At the r²SCAN+rVV10 with HSE06 band edges level, the 2D heterostructure WSSe/PdS2 shows an electron barrier from the lower sheet into the upper of 0.647 eV.
According to r²SCAN+rVV10 with HSE06 band edges, the 2D heterostructure WSTe/HfS2 (remark: unreliable, as it has next to no gap) has an electron barrier from the lower sheet into the upper of 1.34 eV.
According to r²SCAN+rVV10 with HSE06 band edges, the 2D heterostructure ZrNCl/GeS has an electron barrier from the lower sheet into the upper of -1.43 eV.
According to r²SCAN+rVV10 with HSE06 band edges, the 2D heterostructure TiNBr/GaSe has an electron barrier from the lower sheet into the upper of -1.98 eV.
According to r²SCAN+rVV10 with HSE06 band edges, the 2D heterostructure MoxW1−xTe2 (x = 0.25)/ZrSeS (remark: unreliable, as it has next to no gap) has an electron barrier from the lower sheet into the upper of 1.13 eV.
At the r²SCAN+rVV10 with HSE06 band edges level, the 2D heterostructure GaSe/WSSe shows an electron barrier from the lower sheet into the upper of -0.0290 eV.
At the r²SCAN+rVV10 with HSE06 band edges level, the 2D heterostructure In2Se3-oct/InSe shows an electron barrier from the lower sheet into the upper of -1.21 eV.
At the r²SCAN+rVV10 with HSE06 band edges level, the 2D heterostructure MoSeS/MoSSe shows an electron barrier from the lower sheet into the upper of -0.677 eV.